With HSE06, we obtain for Br6 Pb1 Rb1 Tl1 (P312) an enthalpy of formation of -1.1 eV/atom.
Calculations on Al1 B1 Ga2 P4 (R3m) with r²SCAN+SOC yield an enthalpy of formation of -0.4 eV/atom.
With PBEsol, we obtain for KMg2Cd2As3 (R-3m) an enthalpy of formation of -0.4 eV/atom.
Calculations on Cl6 Nb2 Zn1 (C2/m) with r²SCAN+D3(BJ)+SOC yield an enthalpy of formation of -1.4 eV/atom.